transition-state theory on r²SCAN-D4//PBE0-D3(BJ) gives the gas-phase reaction Y(NMe2)3 → YH(NMe2)2 + MeN=CH2 (remark: not checked against measurements; the saddle lies below the separated products) a decadic logarithm of k∞ in s⁻¹ at a temperature of 200 °C of -2.3, a decadic logarithm of k∞ in s⁻¹ at a temperature of 300 °C of 1.4 and a decadic logarithm of k∞ in s⁻¹ at a temperature of 400 °C of 4.0.
DFT-PBEsol predicts that vacancies created by randomly removing Ni atoms in orthorhombic nickel monosilicide (space group Pnma) (concentration 24% on the nickel sublattice, 12.0 per 100 sites overall) (remark: a cell changed shape, which a film might not allow) has a ρ of 5.43 g/cc and a relative volume difference from the pristine crystal with the same number of sites (uncertain by 0.5 percentage points or more) of -6.1 %.
DFT-r2SCAN gives As substituting for Si at the Σ5 (210)[001] symmetric tilt grain boundary in diamond-cubic Si (most stable site, charge +1, one solute atom per 0.99 nm²) (remark: no finite-size charge correction) a shortest As–Si interatomic distance involving the solute of 2.38 Å and a Voronoi polyhedral volume of the As solute atom of 21.4 Å3.
DFT-HSE06 gives tungsten at the niobium position (W_{Nb}) in B-niobia (using elemental reference phases for the atomic chemical potentials) (remark: a lower state may be missing; a hybrid suits this metal reservoir poorly; not checked against measurements) a formation energy for E_F in the middle of the band gap of 1.31 eV, a thermodynamically stable charge state at E_F = E_VBM + E_g/2 of 1 e, a formation energy at the VBM for charge state +1 of -0.77 eV, a formation energy at the VBM for charge state 0 of 2.85 eV and a formation energy at the VBM for charge state -1 of 6.92 eV.
ωB97X-D3(BJ) predicts that gaseous Mo(CO)⁻ (quartet, anion of: carbonylmolybdenum) (remark: a ground state's spin is unsure) has a Hirshfeld charge on Mo of -0.54 e, a Hirshfeld charge on the CO ligand of -0.46 e, a spin population (Hirshfeld) of the molybdenum atom of 2.96 and a spin population (Hirshfeld) of coordinated CO of 0.04.
r²SCAN+rVV10//rev-vdW-DF2 predicts that MoOCl2/Mo(321) (remark: the same calculation in rev-vdW-DF2 missed its lab check on binding energies; some starts fell apart, so it may be short-lived) has a G_ads (harmonic), 10 Pa, 200 °C of -5.08 eV, a G_ads (harmonic), 10 Pa, 300 °C of -4.78 eV and a G_ads (harmonic), 10 Pa, 400 °C of -4.48 eV.
DFT-r2SCAN predicts that an O atom (neighbours Ga at 1.83 Å (which has 4 O), Zn at 2.00 Å (4 O), Zn at 2.04 Å (4 O), Ga at 2.21 Å (4 O); 3.37 Å from the defect) at an O vacancy (charge +1; the missing O was bonded to 2 Ga and 1 Zn; nearest metals Ga at 1.8 Å, Zn at 2.0 Å, Ga at 2.7 Å, Ga at 3.5 Å and Ga at 3.6 Å) in amorphous GaZnO_x (Ga/Zn = 1/1) (remark: a learned potential made the glass; this form is never the stable one in HSE06) has a site-projected s spin magnetisation (PAW sphere) of 0.005 electrons and an α minus β p-electron population in the atom's PAW sphere of 0.039 electrons.
PBEsol on r²SCAN+rVV10 geometries predicts that rutile TiO2 with 1 Be for Ti and 2 interstitial H in 16 formula units (lowest arrangement found, stress-free, space group P1, the ideal rutile cell's axes a ≤ b) (remark: not checked against measurements; the rutile cell is partly reconstructed; the rutile cell can't hold a distortion that may lower it) has a site-averaged aa component of the O Born effective charge tensor of -2.85 e, a mean oxygen dynamical effective charge along the b axis of -2.91 e, a mean Z*_cc(O) of -3.44 e, a site-averaged aa component of the H Born effective charge tensor of 0.69 e, a mean hydrogen dynamical effective charge along the b axis of 0.78 e and a mean Z*_cc(H) of 0.67 e.
spin-polarized r²SCAN+rVV10 on geometries relaxed without spin predicts that the short-circuited WN/wz-AlN/WN heterostructure (W-terminated electrodes, all layers (0001)-oriented) (8-cation-layer film, WN electrodes (NiAs structure) strained to the film's lattice, monodomain, sharp interfaces) (remark: the same calculation in r2SCAN+rVV10 missed its lab check; includes any change in the interface's bonding) has a Δφ_Bn on switching P from pointing toward the electrode to pointing away from it of -0.74 eV.
B2GP-PLYP-D3(BJ)//ωB97X-D3(BJ) predicts that dissociative electron attachment to gas-phase PtCl(CO) yielding Pt(CO)⁻ + Cl (remark: not checked against measurements) has a 0 K thermochemical limit for the reaction of 1.78 eV.
r²SCAN+rVV10//rev-vdW-DF2 predicts that the step ZnF(ad) + H(ad) → HF(ad) + Zn(ad) on the Ru (0001) facet (remark: the same calculation in rev-vdW-DF2 missed its lab check; the saddle is only one stage's, and another may be higher; DFT didn't follow the whole path) has a ΔE‡ from the separately adsorbed reactants of 1.16 eV.
RPBE//r²SCAN+rVV10 predicts that Si0.5Ge0.5(100)-(2×1), with one H on each dimer atom, after adsorbing 4.9 HCl per nm² (1.23 nm² supercell) (remark: a rebuilt layer, which a real surface needn't reach; one random arrangement of the alloy; r2SCAN+rVV10 missed its lab check on level shifts) has a vacuum level shift relative to the unmodified surface, referenced to the electrostatic potential deep in the slab of 0.55 eV.
PBEsol on HSE06 geometries gives the vacancy-hydrogen pair (V_{O}–H_{i}) in alpha-quartz germanium oxide (space group P3_121) (charge 0, spin 1/2, about C1 symmetry, nucleus: Ge with 3 O at 1.78 to 2.17 Å, 2.78 Å from the atom with the most spin) (remark: this charge is never the stable one) a ⁷³Ge NQCC (eQV_zz/h) of -93.2 MHz and a net spin within the atom's Voronoi cell of 0.201 electrons.
PBE0-D3(BJ)/SMD//B3LYP-D4 gives the aqueous cleavage of the Si-N bond of SiF3-NHSiH3 (a cluster model of silicon nitride) by water (helped by NH4⁺) (3 further explicit waters, etchant at 1 mol/L, associative path) (remark: this method missed its lab check; in ωB97M-V/SMD it lies below a neighboring minimum, so is no barrier from that side) a ΔG(separated reactants → TS2) at 25 °C (H transfer) of 23.0 kJ/mol and a G(TS3, H transfer) − G(isolated reactants) at 25 °C of 16.5 kJ/mol.
r²SCAN+rVV10 predicts that polar o-HfO2 with 6.25% of the cations replaced by Al and 1.56% of the O sites left vacant as compensation (-2% biaxially strained (001) film, disorder represented by a single Hf30Al2O63 SQS, concerted polarization flip via Pbcm as the oxygens pass between cations from one side of their plane to the other) (remark: not checked against measurements) has an energy barrier for polarization reversal of 135.0 meV per formula unit, an energy difference between the reversed and initial states at fixed dopant positions of 15.2 meV per formula unit and a P_s along c (ΔP/2) of 70.7 μC/cm².
optB88-vdW//r²SCAN+rVV10 gives the reaction O-H* + Ru(PhEt)(Et-chd) → O-Ru(Et-chd)(PhEt·H)* (Ru(PhEt)(Et-chd) = (1-ethyl-1,4-cyclohexadiene)(ethylbenzene)ruthenium) on amorphous SiO2 surface with an OH density of 4.1 nm⁻² (surface cell area 1.45 nm²) (remark: r2SCAN+rVV10 missed its lab check on barriers; a lower path may exist; an approximate top, which may be no true saddle; one patch of a glass that a learned potential made; the slab has a lower form) a saddle-point energy relative to the isolated reactants of -0.38 eV.
r²SCAN+rVV10 predicts that one Sb atom on free-standing monolayer h-BN with a four-atom hole (one N and its three neighbours) whose 6 rim atoms each carry one H (at the transition state for passing through) has a distance from the sheet's mid-plane of 0.14 Å, a q_Bader(Sb) of -0.02 e, a local magnetic moment on the Sb atom from Hirshfeld partitioning of 0.63 Bohr magnetons, a net spin moment of 1 Bohr magnetons, a shortest Sb–N distance d_min of 2.36 Å and a sheet deformation energy of 1.50 eV.
optB88-vdW//rev-vdW-DF2 predicts that the reaction Ti(CH3CH(CH3)O)4(g) + 3/2 [AlH(CH3)2]2(g) → Al3Ti(s) + 4 CH3C(CH3)O(g) + 3/4 C2H4(g) + 2 H2(g) + 9/2 CH4(g) (remark: this method missed its lab check, putting depositions too far uphill) has an electronic contribution to the reaction energy of 5.09 eV, a reaction free energy at 200 °C with each gas at 1 bar of -0.96 eV, a reaction free energy at 300 °C with each gas at 1 bar of -2.10 eV and a reaction free energy at 400 °C with each gas at 1 bar of -3.23 eV.
HSE06-D3(BJ)//r²SCAN+rVV10 gives the reaction In(Me2amd)2* + F* + H(Me2amd)(g) → In(Me2amd)3* + HF(g) (Me2amd = N,N'-dimethylacetamidinate) at a top In atom (originally bonded to 3 O and 3 F) on fluorinated (111) facet of bixbyite In2O3 carrying 3.4 F per square nanometre (1.78 nm² supercell) (remark: not checked against measurements; a state may be metastable) a ligand-uptake reaction energy of 1.71 eV.
scalar-relativistic r²SCAN predicts that a single gas-phase pair of neutral N and Zr atoms (lowest-energy electronic solution found, interaction potential in units of the bare nucleus–nucleus Coulomb energy) (remark: not checked against measurements) has a screening function of the repulsive pair potential at 0.45 Å of 0.0896, a screening function of the repulsive pair potential at 0.5 Å of 0.0740, a screening function of the repulsive pair potential at 0.6 Å of 0.0514 and a screening function of the repulsive pair potential at 0.7 Å of 0.0349.
ωB97M-V//ωB97X-D3(BJ) gives the gas-phase dissociative electron attachment e⁻ + CuCl(SMe2) → Cu(SMe2)⁻ (as loosely held pieces) + Cl (remark: not checked against measurements; a ground state's spin is unsure) a 0 K thermochemical limit for the reaction of 4.15 eV.
RPBE//rev-vdW-DF2 gives tetragonal dinickel boride (space group I4/mcm) (remark: not checked against measurements) a heat of formation at 298 K from harmonic phonons of -0.286 eV atom⁻¹.
PBE0-D3(BJ) predicts that the gas-phase reaction TaCl4(NEtMe) → TaHCl4 + MeN=CHMe has an absolute wavenumber of the transition state's imaginary normal mode of 303 cm-1, a transition-state C-H bond length (bond being broken) of 1.886 Å, a transition-state Ta-N bond length (bond being broken) of 2.211 Å and an internuclear distance of the partially formed Ta-H bond in the activated complex of 1.812 Å.
LAK + Boltzmann transport with a constant relaxation time gives WP2 (space group C2/m) (r2SCAN structure, axes b < c < a) (remark: the same calculation in r2SCAN missed its lab check on Hall coefficients for a constant mean free path; a component's sign depends on the scattering that is assumed; so anisotropic that a polycrystal's value can lie far from the mean) a directional mean of the ordinary Hall coefficient for ω_cτ ≪ 1 at 295 K (R_H < 0 for electrons) of -6.30 ×10⁻¹⁰ m³/C.
r²SCAN-D4//ωB97X-D3(BJ) predicts that the reaction TiOF2(g) → TiF2(g) + O(g) (remark: not checked against measurements) has a ΔE_diss(0 K) of 6.96 eV.
transition-state theory on rev-vdW-DF2//r²SCAN+rVV10 (no better than guessing on published processes) predicts that the initial uptake of dicobalt hexacarbonyl tert-butylacetylene with no inhibitor on bare Ru(0001) versus amorphous SiO2 with 4.1 OH per nm² (precursor at 10 Pa) (remark: this method missed its lab check on sticking probabilities; first steps on ideal surfaces, not a film's selectivity; one patch of a glass that a learned potential made; the slab has a lower form; this approach missed its lab check on selectivity; uptake on Ru(0001) may be too high; uptake on SiO2 may be too low) has a base-10 logarithm of the uptake rate on Ru(0001) relative to SiO2 at 250 °C of 13.1 and a base-10 logarithm of the uptake rate on Ru(0001) relative to SiO2 at 350 °C of 11.7.
HSE06 (relaxed in HSE06) gives a single F-for-O substitution in amorphous-phase InGaZnO4 (on O site, pre-defect bond distances 2.02 Å to Ga and 2.11/2.16/2.29 Å to In) (remark: a learned potential made the glass; not checked against measurements; one site in one model) an energy change on filling the oxygen vacancy from ½F2 (charge 0 before and +1 after, Fermi level at the conduction band edge, negative if favourable) of -4.61 eV and an energy change on filling the oxygen vacancy from ½F2 (charge +2 before and +1 after, Fermi level at the conduction band edge, negative if favourable) of -4.05 eV.
DFT-PBEsol predicts that interstitial O in a stack of amorphous SiO2 between Mo(110) electrodes with 1.8 more O per nm² (3.3 Å inside the electrode from interface 1, 8.9×10¹³ per cm²) (remark: one site in one model; includes a wider rearrangement of the stack; only its sign was checked against measurements) has a ΔΦ_B,n (> 0 when the effective work function increases) of -0.06 eV.
DFT-HSE06 predicts that a vacancy of O in monoclinic ZrO2 (space group P21/c) (on the O site with 4 Zr neighbours at a mean 2.21 Å, net spin 0 μB at charge 0 and 1 μB at charge -1) (remark: the host also self-traps holes; such values missed their lab check) has a full width at half maximum of the emission band at 0 K for hole capture at charge -1 of 0.48 eV.
r²SCAN-D4//ωB97X-D3(BJ) predicts that the gas-phase dissociative electron attachment e⁻ + TiClI → TiCl + I⁻ (remark: not checked against measurements) has a 0 K thermochemical limit for the reaction of 0.56 eV.
DFT-r2SCAN gives the B20 CoSi(001) / about 10 Å of melt-quenched TiN / B20 CoSi(001) junction (arithmetic mean of 3 small samples, bottom-up order, close-packed directions of the two crystals parallel) (remark: this method missed its lab check; a learned potential made the glass; the film is partly ordered) an unrelaxed work of separation at the weakest rigid cut of 3.23 J/m² and a relaxed work of separation at the weakest rigid cut of 2.27 J/m².
r²SCAN-D4//ωB97X-D3(BJ) gives the exchange reaction MoO2I2(g) + Al(CH3)2Cl(g) → MoO2ClI(g) + Al(CH3)2I(g) (remark: not checked against measurements) an enthalpy of reaction at 298 K of 13.4 kJ/mol.